Computed values

Calculations on tetragonal FeIr4Zn2Ge (space group P4/mmm) with r2SCAN meta-GGA yield a magnitude of m_s(Fe) with SOC of 3.45 μB, a magnitude of m_s(Ir) with SOC of 0.27 μB and a net spin moment μ_S from a spin-orbit calculation of 4.46 μB per formula unit.

Calculations on orthorhombic Ac2BrF5 (space group Immm) with r2SCAN meta-GGA yield an electron effective mass along c of 0.39 m₀, an electron effective mass along a of 0.41 m₀ and an electron effective mass along [010] of 0.60 m₀.

With r2SCAN+rVV10, we obtain for trigonal K3Br2Cl (space group P-3m1) a ΔH_f of -2.08 eV/atom.

With r2SCAN meta-GGA, we obtain for tetragonal AgMnSeF2 (space group P4/mmm) a F 2p orbital occupancy per atom of 5.7 and an occupied F 2p band center relative to the Fermi level of -5.88 eV.

With r2SCAN meta-GGA, we obtain for orthorhombic La3Pd3Zn8 (space group Immm) a shear modulus μ of 30.1 GPa, a Young's modulus (Y) of 80.3 GPa, a Poisson coefficient of 0.33, a mass per unit volume of 7.82 g cm⁻³, a bulk modulus of elasticity of 80.6 GPa and an A^U of 0.22.

With r2SCAN meta-GGA, we obtain for Pt3Cd (space group Pm-3m) a Pt 5d PDOS at E_F (states/eV/Pt atom) of 1.04 and a Cd 4d PDOS at E_F (states/eV/Cd atom) of 0.026.

With r2SCAN shifted to the HSE06 gap, we obtain for orthorhombic CaV2O6 (space group Pmn21) a photon energy at which the direct absorption coefficient reaches 1 μm⁻¹ of 4.43 eV, a theoretical energy difference ΔE (absorption onset minus band gap) of 0.47 eV, a photon energy at which the direct absorption coefficient reaches 10 μm⁻¹ of 4.65 eV, a 589 nm absorption coefficient due to k-conserving transitions of 0.00 per μm and a η_max of an ideal 0.5 μm thick solar cell (direct transitions only) of 0.0 %.

With r2SCAN meta-GGA, we obtain for Ti2Rh5P (space group Pbam) an interband ε_2 at 3 eV of 35 and an interband ε_2 at 5 eV of 10.

With r2SCAN+rVV10, we obtain for rhombohedral Al2P2Se6 (space group R3) a single-crystal elastic constant C11 of 81.8 GPa, a single-crystal elastic constant C12 of 66.6 GPa, a single-crystal elastic constant C13 of 6.7 GPa, a single-crystal elastic constant C33 of 31.9 GPa, a single-crystal elastic constant C44 of 6.9 GPa and a single-crystal elastic constant C14 of 1.3 GPa.

Calculations on La3MgCo8 (space group R3m) with r2SCAN meta-GGA yield a La 5d PDOS at E_F (states/eV/La atom) of 0.35, a La 4f PDOS at E_F (states/eV/La atom) of 0.076 and a Co 3d PDOS at E_F (states/eV/Co atom) of 0.63.

With r2SCAN meta-GGA, we obtain for tetragonal Ba2Ag3In4Al (space group P-4m2) a real permittivity ε′ at 633 nm of -9.7 and an imaginary permittivity ε″ at 633 nm of 14.

Calculations on tetragonal Ni2TeO6 (space group P42/mnm) with r2SCAN+U yield a Drude plasma energy ħΩ_p of 1.03 eV, an rms electron group velocity at E_F of 1.58 ×10⁵ m/s, a figure of merit ρ_0λ of 83.9 ×10⁻¹⁶ Ω m², a lowest Drude plasma frequency of 0.95 eV, a ħω_p (max) of 1.07 eV and a ρ_0λ along the best axis of 75.2 ×10⁻¹⁶ Ω m².

Calculations on orthorhombic NiCuAu (space group Cmcm) with r2SCAN meta-GGA yield an average volume per atom of 13.2 Å³/atom.

Calculations on cubic Cs4Ca3PuCl12 (space group Im-3m) with r2SCAN+U yield an avg. Bader charge (Cs) of 0.89 e, an avg. Bader charge (Ca) of 1.60 e, an avg. Bader charge (Pu) of 1.58 e and an avg. Bader charge (Cl) of -0.83 e.

With r2SCAN+rVV10, we obtain for C9H10O2 (space group P21) a splitting of the top two valence bands of 0.00 eV.

Calculations on monoclinic BaGeV2O8 (space group C2/m) with r2SCAN meta-GGA yield a shear modulus μ of 36.4 GPa, a Young's modulus (Y) of 90.9 GPa, a Poisson coefficient of 0.25, a mass per unit volume of 4.15 g cm⁻³, a bulk modulus of elasticity of 50.0 GPa and an A^U of 1.2.

With r2SCAN meta-GGA, we obtain for orthorhombic Zr3Ga4 (space group Cmcm) a Zr 4d PDOS at E_F (states/eV/Zr atom) of 0.86, a Ga 4s PDOS at E_F (states/eV/Ga atom) of 0.016 and a Ga 4p PDOS at E_F (states/eV/Ga atom) of 0.16.

Calculations on orthorhombic SrTb2Se4 (space group Pnma) with HSE06 hybrid DFT (remark: 4f levels left out) yield a theoretical smallest valence-to-conduction band separation at the same k-point of 2.12 eV.

With r2SCAN meta-GGA, we obtain for orthorhombic VMo2Cr3 (space group Cmmm) an interband ε_2 at 0.5 eV of 28, an interband ε_2 at 0.75 eV of 22, an interband ε_2 at 1 eV of 26, an interband ε_2 at 1.25 eV of 29, an interband ε_2 at 1.5 eV of 31 and an interband ε_2 at 2 eV of 37.

With r2SCAN meta-GGA, we obtain for tetragonal Mg2SnSiN4 (space group I-42m) a mean atoms-in-molecules (AIM) basin volume for Mg of 5.1 Å3, a mean atoms-in-molecules (AIM) basin volume for Sn of 14.2 Å3, a mean atoms-in-molecules (AIM) basin volume for Si of 3.4 Å3 and a mean atoms-in-molecules (AIM) basin volume for N of 17.1 Å3.

Calculations on Ce2TaMoN6 (space group P21/c) with r2SCAN meta-GGA yield a minimum molybdenum–nitrogen bond distance d_min of 2.02 Å, a minimum tantalum–nitrogen bond distance d_min of 2.06 Å and a minimum cerium–nitrogen bond distance d_min of 2.35 Å.

With r2SCAN meta-GGA, we obtain for the Mössbauer hyperfine parameters of 151Eu in aragonite-type EuCO3 a Eu Mössbauer isomer shift with respect to EuF3 of -14.6 mm/s, a Eu quadrupole coupling constant of 3.31 mm/s, a V_zz(Eu) of 2.64 ×10²¹ V/m² and an EFG asymmetry parameter η at the Eu site of 0.14.

Calculations on Sr2Au17 (space group R-3m) with r2SCAN meta-GGA yield a V_zz(Sr) of 2.19 ×10²¹ V/m², an EFG asymmetry parameter η at the Sr site of 0.00, a magnitude of e²qQ/h at the Sr site of 16.2 MHz and a highest-frequency Sr NQR line of 2.70 MHz.

Calculations on tetragonal Cu12Al3Si (space group P4/mmm) with r2SCAN meta-GGA yield an interband ε_2 at 3 eV of 11 and an interband ε_2 at 5 eV of 7.0.

With r2SCAN meta-GGA, we obtain for monoclinic La4RhInGe4 (space group C2/m) a single-crystal elastic constant C44 of 53.7 GPa, a single-crystal elastic constant C55 of 26.4 GPa, a single-crystal elastic constant C66 of 50.2 GPa, a single-crystal elastic constant C15 of -0.6 GPa, a single-crystal elastic constant C25 of 0.6 GPa and a single-crystal elastic constant C35 of -4.4 GPa.

Calculations on monoclinic Ca2Cu3Zn2 (space group C2/m) with r2SCAN meta-GGA yield a Cu 3d orbital occupancy per atom of 9.8, an occupied Cu 3d band center relative to the Fermi level of -3.07 eV, a Zn 3d orbital occupancy per atom of 10 and an occupied Zn 3d band center relative to the Fermi level of -7.54 eV.

Calculations on triclinic K2CrMoN4 (space group P1) with r2SCAN meta-GGA yield a hole effective mass at 16° from the c* axis of 0.64 m₀, a valence-band hole effective mass at an angle of 18° to a of 2.2 m₀ and an effective mass of holes at 17° to the ac-plane normal of 2.4 m₀.

With r2SCAN meta-GGA, we obtain for orthorhombic TbFe6Ge6 (space group Cmcm) a minimum iron–germanium bond distance d_min of 2.48 Å, a minimum Ge–Ge interatomic distance of 2.51 Å and a minimum terbium–germanium bond distance d_min of 2.83 Å.

With r2SCAN meta-GGA, we obtain for V4Cr5 (space group I4/mmm) a ΔH_f of 0.06 eV/atom.

Calculations on hexagonal Ru5Ir (space group P-62m) with r2SCAN meta-GGA yield a wavelength at the reflectance minimum of 400 nm and a dip reflectance of 70 %.

With r2SCAN meta-GGA, we obtain for SrCu6P2 (space group P4/mmm) a real permittivity ε′ at 633 nm of -2.8 and an imaginary permittivity ε″ at 633 nm of 13.

With r2SCAN meta-GGA, we obtain for CoIr (space group C2/m) an interband ε_2 at 0.5 eV of 56, an interband ε_2 at 0.75 eV of 44, an interband ε_2 at 1 eV of 41, an interband ε_2 at 1.25 eV of 49, an interband ε_2 at 1.5 eV of 50 and an interband ε_2 at 2 eV of 37.